Computed values

| Crystal | Space group | Case | Method | Wavenumber of the lowest-lying optical phonon at the Brillouin zone centre (negative if imaginary) [1/cm] |
|---|---|---|---|---|
| wurtzite SiGe | No. 186 | 4 GPa | HSE | 71.10 |
| HfRu2B2 | No. 139 | - | BEEF-vdW | 118.3 |
| TiP2O6F2 | No. 164 | (0001) biaxial strain, ε = -0.75% | rVV10 | -82.22 |
| AgHfZn4 | No. 191 | - | PET-OMAD-S (machine-learned potential) | 67.28 |
| Ba3Sc2Cu2O5Te2 | No. 139 | - | HSE | 30.66 |
| Ta4Nb3 | No. 191 | -3.6% biaxial strain in (0001), no Poisson relaxation | MACE-MPA-0 (machine-learned potential) | 106.5 |
| HgZn3SeTe3 | No. 160 | 3 GPa | PBEsol+D3(BJ) | 12.23 |
| Hf4RhZn | No. 123 | (001) biaxial strain, ε = +2% | GGA-PBEsol | 59.72 |
| Hf4RuAl | No. 97 | - | GGA-PBEsol | 10.05 |
| SrIrO6I | No. 149 | - | r²SCAN | 126.8 |
| NaGaAs | No. 12 | - | HSE | 83.42 |
| LuCuSi | P63mc | +3% biaxial strain in the (0001) plane, other dimensions held | PET-OMat-S (machine-learned potential) | 88.47 |